Computed values

La$_{2}$HfO$_{5}$ [Pnma, #62] | HSE06 hybrid DFT | calculated least direct gap 5.61 eV | calculated band gap with spin-orbit coupling 5.56 eV | calculated least direct gap with spin-orbit coupling 5.61 eV